Calculated properties

Formula & System & Method & Remark & ¹⁷O NMR quadrupolar coupling parameter C_Q [MHz] \\
\hline
low-density a-InGaZnO$_4$ (ρ = 4.75 g/cm³) & O atom (bonded to 1 In, 1 Ga and 1 Zn; 2.95 Å from the defect) at an O vacancy (charge 0; the missing O was bonded to 1 In, 1 Ga and 1 Zn; nearest metals In at 1.5 Å, Zn at 1.7 Å, Ga at 2.7 Å, Zn at 2.9 Å and Zn at 3.5 Å) & HSE06 on r2SCAN geometries & such values missed their lab check; a learned potential made the glass; includes a lasting rearrangement of the glass & 4.16 \\